First-principles data

formula	space group	system	functional	remark	result
4H-SiC	P63mc	As on Si's site next to a vacancy of Si, on the quasi-cubic site of Si and the quasi-cubic site of Si, net spin 2 μB at charge -1 and 1 μB at charge -2	hybrid DFT (HSE06)	the spin is unsure; such barriers missed their lab check, and real ones can be far lower	Marcus barrier for electron capture in charge state -1 0.18 eV
monoclinic HfO2	P21/c	Lu on Hf's site next to interstitial Li, charge 0	DFT (r2SCAN)	-	avg. Bader charge (2 O sites, 1.6 Å from defect center) -1.36 e; Bader charge of one O atom 2.4 Å from the defect center -1.37 e; Bader charge of one O atom 2.6 Å from the defect center -1.37 e; Bader charge of one O atom 2.7 Å from the defect center -1.31 e; avg. Bader charge (2 O sites, 2.8 Å from defect center) -1.34 e; Bader charge of one O atom 3.2 Å from the defect center -1.37 e
Ge(100)-(2×1), with one H on each dimer atom	-	etch step (*Ge)2(*GeH)GeF + HF(g) + H2O(g) → (*Ge)2GeF2 + *GeH2 + H2O(g) (HF breaking the Ge-Ge dimer bond, with H2O as the proton's relay), 1.28 nm² cell	rev-vdW-DF2//r2SCAN+rVV10	r2SCAN+rVV10 missed its lab check on barriers	activation barrier relative to the adsorbed reactants 1.27 eV
bare molybdenum (110) substrate	-	band of the symmetric Mo-N stretch of NH2 bonded to two Mo (one mode per cell) at the reacting site before the step NH2* → NH* + H* (earlier: NH2 is adsorbed alone), computational cell 1.1 nm² in area	DFT (PBEsol)	such values missed their lab check in r2SCAN+rVV10	harmonic normal-mode frequency 517 cm^-1
Ti diffusion along the Rh Σ5(001) twist GB (fcc)	-	-	DFT (r2SCAN)	this method missed its lab check; may depend on the cell's width	Ti interstitial(cy) energy relative to the Ti ground-state configuration there 1.70 eV
zinc-blende AlAs	-	diffusion of interstitial C, path: the lowest for long-range travel, charge -2	hybrid DFT (HSE06)	a rival form or path lies close; not checked against measurements	lowest principal value of the elastic dipole difference, saddle point minus orientation-averaged ground state (positive = expansive) 1.7 eV; middle eigenvalue of ΔP = P_saddle − ⟨P_ground state⟩, with ⟨ ⟩ the average over orientations (positive for lattice expansion) 2.9 eV; largest eigenvalue of ΔP_ij = P_ij(saddle) − ⟨P_ij(ground state)⟩ averaged over orientations (positive for lattice expansion) 5.0 eV
a-SiO2 (4.1 OH/nm²)	-	band of the bend of OH bonded to Si (mixed with the Si-O stretch of OH bonded to Si; motion of the slab's own bonds; the lower in wavenumber of 2 such; 5 modes per cell) at the reacting site before the step O-H* + HfCl4 → O-HfCl3* + HCl, computational cell 1.5 nm² in area	r2SCAN+rVV10	not checked against measurements; one small patch, and a learned potential made the glass	infrared intensity per cell for polarization perpendicular to the surface 150 km/mol
bare (-111) surface of monoclinic ZrO2	-	C atom (bonded to 3 H and C; one of 4 alike) of intact adsorbed SiH3(NiPr2), adsorbate coverage of 0.75 per nm²	r2SCAN ΔSCF on r2SCAN+rVV10 geometries	its lab check passed, but had no case like this	C 1s core-level binding energy (CLBE, from the surface's pre-adsorption vacuum level, aligned to one measured peak) 289.49 eV